Crystal  Space group  Case  Method  Remark  Result
reaction Rh(acac)* + O* → Rh(CH3C(O)CHC(CH2)O)* + OH* on Rh(111)  -  acac: acetylacetonate  optB88-vdW//rev-vdW-DF2  this method puts whole depositions too far uphill  reaction energy (each species adsorbed separately) -0.16 eV
bare Cu(111) slab  -  reaction NMe3 → C3H8N* + H* (by C-H scission; NMe3 = trimethylamine), 0.88 nm² cell  r2SCAN+rVV10  -  C-H distance at the transition state (a bond that the reaction breaks) 2.03 Å; lower bound on the transition state's imaginary frequency 76 cm-1; zero-point correction to the transition-state energy (relative to the separated reactants) -0.15 eV
breakdown of CH₃C already adsorbed on tungsten (110) into CH₃* and adsorbed C  -  -  harmonic transition-state theory on RPBE//rev-vdW-DF2  -  log10 of the forward rate constant in s⁻¹ (200 °C) -6.5; log10 of the forward rate constant in s⁻¹ (300 °C) -3.0; log10 of the forward rate constant in s⁻¹ (400 °C) -0.6; log10 of the backward rate constant in s⁻¹ (300 °C, per site at unit coverages) 0.2
beta-SiC  -  Be-for-C substitution, with the pure elements as reservoirs  rev-vdW-DF2 with HSE06 band edges  not checked against measurements  formation energy with Fermi level in mid gap 5.29 eV; most stable charge with Fermi level in mid gap 2 e
hydroxylated α-Al₂O₃(0001) surface with 15.3 bridging OH groups per nm²  -  C atom (in C6H16HfN2; bonded to 2 H, N and C; C-N 1.45 Å, C-C 1.52 Å) of the adsorbed product of the step O-H* + O-Hf(NEtMe)3* → (O)2Hf(NEtMe)2* + HNEtMe (earlier: Hf(NEtMe)4 binds at O-H and loses NEtMe as HNEtMe), coverage 0.73 per nm²  r2SCAN ΔSCF on r2SCAN+rVV10 geometries  its lab check passed, but had no case like this; the product may have lower forms  core-level C 1s binding energy (from the vacuum level of the adsorbate-free surface, calibrated to one measured line) 289.67 eV
amorphous In-Zn oxide (In:Zn = 1:5)  -  O atom (bonded to 4 Zn; 3.61 Å from the defect) at an O vacancy holding one H (charge +1; as H on metal; the missing O was bonded to 1 In and 4 Zn; nearest metals Zn at 1.8 Å, Zn at 2.2 Å, In at 2.2 Å, Zn at 2.6 Å and Zn at 2.7 Å)  r2SCAN meta-GGA  such values missed their lab check; a learned potential made the glass  quadrupole coupling C_Q of ¹⁷O 3.21 MHz; field-gradient asymmetry η 0.68
P in place of Si at the WSi₂(110) (tetragonal) / TiN(111) (Ti-terminated) coincidence interface  -  one solute atom per 0.71 nm², matched at 4:9 surface cells, rotated by 0.2°, TiN strained by 1.2% and 0.4%  DFT (PBEsol)  not checked against measurements; an idealized interface, with no sites tried inside the TiN  segregation energy from a substitutional site in bulk WSi2 (negative if bound) (most stable site) -0.76 eV
CH₂CHCH* + O* → CHCHCH* + OH* on Co(0001)  -  -  harmonic transition-state theory on RPBE//rev-vdW-DF2  -  log10 of the forward rate constant in s⁻¹ (200 °C, per site at unit coverages) 2.5; log10 of the forward rate constant in s⁻¹ (300 °C, per site at unit coverages) 4.4; log10 of the forward rate constant in s⁻¹ (400 °C, per site at unit coverages) 5.7; log10 of the backward rate constant in s⁻¹ (300 °C, per site at unit coverages) 6.1
a-In–Ga–Zn–O with cation ratio In:Ga:Zn = 4:1:1  -  O atom (bonded to 4 In; 3.62 Å from the defect) at interstitial H (charge -1; as a hydroxyl; nearest metals Ga at 2.4 Å, In at 2.6 Å, In at 2.7 Å, In at 2.8 Å and In at 3.2 Å)  r2SCAN meta-GGA  such values missed their lab check; a learned potential made the glass; metals trap two of the electrons, and in HSE06 such forms are almost never as stable as charge +1; includes a lasting rearrangement of the glass  quadrupole coupling C_Q of ¹⁷O -2.24 MHz; field-gradient asymmetry η 0.25
(010)-oriented α-MoO₃ with 7.0 HF/nm² adsorbed on a previously adsorbate-free surface  -  1.29 nm² cell  r2SCAN+rVV10  a rebuilt layer, which a real surface needn't reach; the slab may be too thin  number of broken back bonds in the cell 5
Si dangling bond (backed by one Ge, one O and one Si) with As in place of the Si near the interface of HfO2/SiO2 on Si0.75Ge0.25(001) strained to Si  -  0.6 Å into the Si0.75Ge0.25 from interface 1, the upper (001) face of Si0.75Ge0.25 against SiO2  HISS  one site in one model; not checked against measurements  passivation reaction energy (negative if exothermic) exchanging atoms with grey As and Si (Fermi level at mid-gap of Si0.75Ge0.25) -0.03 eV
Al  Fm-3m  free-standing 1.51 nm diameter [100] nanowire, 45 atoms per repeat, 300 K, current along the wire  RPBE on rescaled r2SCAN geometries  not checked against measurements  ballistic conductance 25.2 G₀; ballistic conductance per cross-sectional area 1.05 ×10¹⁵ S/m²; ratio to the bulk's ballistic conductance per area 0.687; ratio to the bulk's conductivity (at the same constant relaxation time) 0.593